K2TaNbO6 [Pm], biaxially strained by -2.25% in the (001) plane; PET-MAD-S 1.6 (machine-learned potential); lowest optical phonon at the zone centre (negative if imaginary): 88.66 cm⁻¹